{"formula": "BaSeS3", "sg": "Pnma", "xc": "r2SCAN and r2SCAN+rVV10", "high-frequency dielectric constant ε∞": 5.90, "ionic dielectric constant": 5.06, "refractive index (RI)": 2.43, "optical birefringence": 0.261, "normal-incidence reflectivity from ε∞": 0.174, "high-frequency polarizability α∞ [Å³ per formula unit]": 19.5}
{"formula": "strontium niobium oxide Sr2Nb2O7", "sg": "C2/m", "xc": "HSE06 hybrid DFT", "high-frequency dielectric constant ε∞": 3.08, "refractive index (RI)": 1.76, "optical birefringence": 0.073, "normal-incidence reflectivity from ε∞": 0.075, "high-frequency polarizability α∞ [Å³ per formula unit]": 19.2, "experiment": "Sr2Nb2O7 (Cmc21): refractive index = 2.17 (at 589 nm, greatest principal value)"}
{"formula": "AgZrF6", "sg": "P-1", "xc": "HSE06 hybrid DFT", "high-frequency dielectric constant ε∞": 2.43, "refractive index (RI)": 1.56, "optical birefringence": 0.140, "normal-incidence reflectivity from ε∞": 0.048, "high-frequency polarizability α∞ [Å³ per formula unit]": 9.55}
{"formula": "indium gallium tungsten oxide InGaWO6", "sg": "P-31c", "xc": "HSE06 hybrid DFT", "high-frequency dielectric constant ε∞": 4.58, "refractive index (RI)": 2.14, "optical birefringence": 0.168, "normal-incidence reflectivity from ε∞": 0.132, "high-frequency polarizability α∞ [Å³ per formula unit]": 13.3}
{"formula": "Sr2ZrIrO6", "sg": "P21/c", "xc": "HSE06 hybrid DFT", "high-frequency dielectric constant ε∞": 5.72, "refractive index (RI)": 2.39, "optical birefringence": 0.139, "normal-incidence reflectivity from ε∞": 0.168, "high-frequency polarizability α∞ [Å³ per formula unit]": 19.0}
{"formula": "cesium lanthanum sulfide CsLaS2", "sg": "R-3m", "xc": "r2SCAN and r2SCAN+rVV10", "high-frequency dielectric constant ε∞": 4.44, "ionic dielectric constant": 7.46, "refractive index (RI)": 2.11, "optical birefringence": 0.166, "normal-incidence reflectivity from ε∞": 0.127, "high-frequency polarizability α∞ [Å³ per formula unit]": 16.5}
{"formula": "FeSn(PO4)2", "sg": "P21/m", "xc": "r2SCAN+U and HSE06", "high-frequency dielectric constant ε∞": 2.94, "ionic dielectric constant": 4.22, "refractive index (RI)": 1.71, "optical birefringence": 0.027, "normal-incidence reflectivity from ε∞": 0.069, "high-frequency polarizability α∞ [Å³ per formula unit]": 13.6}
{"formula": "BiP3O9", "sg": "P21/c", "xc": "r2SCAN meta-GGA", "high-frequency dielectric constant ε∞": 3.01, "ionic dielectric constant": 7.57, "refractive index (RI)": 1.73, "optical birefringence": 0.034, "normal-incidence reflectivity from ε∞": 0.072, "high-frequency polarizability α∞ [Å³ per formula unit]": 16.4}
{"formula": "SbO2", "sg": "Pnna", "xc": "r2SCAN meta-GGA", "remark": "has imaginary modes", "high-frequency dielectric constant ε∞": 4.77, "refractive index (RI)": 2.19, "optical birefringence": 0.126, "normal-incidence reflectivity from ε∞": 0.138, "high-frequency polarizability α∞ [Å³ per formula unit]": 5.26, "largest ωLO among the polar modes [cm⁻¹]": 811, "experiment": "SbO2 (phase not stated): refractive index = 2 (at 589 nm, 298 K)"}
{"formula": "calcium chromium oxide CaCrO4", "sg": "Cmcm", "xc": "r2SCAN meta-GGA", "high-frequency dielectric constant ε∞": 3.14, "ionic dielectric constant": 5.11, "refractive index (RI)": 1.77, "optical birefringence": 0.074, "normal-incidence reflectivity from ε∞": 0.078, "high-frequency polarizability α∞ [Å³ per formula unit]": 9.06}
{"formula": "manganese titanium vanadium selenide MnTiVSe4", "sg": "Cm", "xc": "HSE06 hybrid DFT", "high-frequency dielectric constant ε∞": 12.2, "refractive index (RI)": 3.49, "optical birefringence": 0.690, "normal-incidence reflectivity from ε∞": 0.307, "high-frequency polarizability α∞ [Å³ per formula unit]": 26.8}
{"formula": "Sr2Ca2Sb2S", "sg": "I4/mmm", "xc": "HSE06 hybrid DFT", "high-frequency dielectric constant ε∞": 7.74, "refractive index (RI)": 2.78, "optical birefringence": 0.107, "normal-incidence reflectivity from ε∞": 0.222, "high-frequency polarizability α∞ [Å³ per formula unit]": 37.7}